{"compound": "amorphous Si3N4 with 4.3 NH2 and 4.3 NH per nm²", "system": "hexamethyldisilazane adsorbed, 1.16 nm² cell, gas at 10 Pa", "method": "transition-state theory on ωB97M-V//r2SCAN+rVV10", "remark": "not checked against measurements; one patch of a glass that a learned potential made; the slab has a lower form", "log10 of the equilibrium fractional coverage by the intact molecule at 250 °C, ignoring reactions": -6.3}
{"compound": "a-Al2O3 with a surface OH coverage of 7.2 per nm²", "system": "Mo(C6H6)2 adsorbed on a full inhibitor layer of acetylacetone (enol) (bound by Hacac + OH* → C5H7O2* + H2O; 3.6 per nm²), supercell area 1.11 nm², p_gas = 10 Pa", "method": "transition-state theory on r2SCAN+rVV10", "remark": "not checked against measurements; a structure isn't fully relaxed; one patch of a glass that a learned potential made; the slab has a lower form; with estimated vibrations", "log10 of the equilibrium fractional coverage by the intact molecule at 250 °C, ignoring reactions": -6.8}
{"compound": "a-SiO2 with a surface OH coverage of 4.1 per nm²", "system": "bis(cyclopentadienyl)cobalt adsorbed on a full inhibitor layer of bis(dimethylamino)dimethylsilane (bound by SiMe2(NMe2)2 + H* → SiC4H12N* + C2H7N; 2.1 per nm²), supercell area 1.45 nm², p_gas = 10 Pa", "method": "transition-state theory on rev-vdW-DF2//r2SCAN+rVV10", "remark": "not checked against measurements; one patch of a glass that a learned potential made; the slab has a lower form; with estimated vibrations", "log10 of the equilibrium fractional coverage by the intact molecule at 250 °C, ignoring reactions": -6.4}
{"compound": "amorphous WO3 with 4.1 × 10¹⁴ OH/cm² (model of W native oxide)", "system": "bis(dimethylamino)dimethylsilane adsorbed, supercell area 1.46 nm², p_gas = 10 Pa", "method": "transition-state theory on ωB97M-V//r2SCAN+rVV10", "remark": "not checked against measurements; one patch of a glass that a learned potential made", "log10 of the equilibrium fractional coverage by the intact molecule at 250 °C, ignoring reactions": -6.2}